Calculated properties

Formula  Method  d_min(adatom–Te) at the lowest-energy adsorption site [Å]  Vertical adatom height in the most favourable adsorption site, referenced to the clean surface's outermost atom [Å]  Atoms-in-molecules (AIM) charge at the lowest-energy site [e]  Hirshfeld spin moment (absolute value) of the adsorbed atom at its global-minimum adsorption site [μB]
a single Sb adatom on monolayer MoTe2  r2SCAN+rVV10  2.70  2.58  -0.01  0.87